DFT results

initially bare Ag(111), after adsorbing 1.2 I per nm², 0.86 nm² cell
functional: r2SCAN+rVV10
remark: this method missed its lab check on level shifts
Φ: 4.69 eV
ΔΦ relative to the unmodified surface: 0.19 eV